Calculated properties

O vacancy next to 2 substitutional N on 2 neighboring O sites, near the interface of amorphous Al2O3 on amorphous InGaZnO4, 0.4 Å into the a-Al2O3 from interface 2 | hybrid DFT (HSE06) (remark: one site in one model; includes a wider rearrangement of the stack; an unsure charge correction; a lower structure may be missing; a nearby site is lower; a lower state of another sort isn't counted; not checked against measurements) | energy of the passivating reaction with atom exchange against N2 and O2 molecules (negative when exothermic), Fermi level mid-gap in amorphous InGaZnO4 5.56 eV